First-principles data

With r2SCAN meta-GGA, we obtain for SrPd$_{2}$ZnGa (space group I4mm) a density ρ of 7.25 g/cm^3, an E$_{coh}$ per atom of 3.51 eV per atom and a DOS at the Fermi level of 0.57 per eV per atom.
Calculations on BaCaTm$_{2}$O$_{5}$ (space group Cmcm) with DFT (PBE) yield a density ρ of 7.19 g/cm^3 and a formation energy ΔE$_{cp}$ relative to the most competing phases of 27 meV per atom.
Calculations on Li$_{2}$CaCo$_{2}$N$_{2}$ (space group Cmmm) with r2SCAN meta-GGA yield a density ρ of 3.78 g/cm^3, a formation energy ΔE$_{cp}$ relative to the most competing phases of -11 meV per atom and an E$_{coh}$ per atom of 3.98 eV per atom.
Calculations on GdCoAl$_{3}$ (space group Pm$\bar{3}$m) with r2SCAN meta-GGA yield a density ρ of 5.45 g/cm^3, a formation energy ΔE$_{cp}$ relative to the most competing phases of 225 meV per atom, an E$_{coh}$ per atom of 4.24 eV per atom and a DOS at the Fermi level of 0.33 per eV per atom.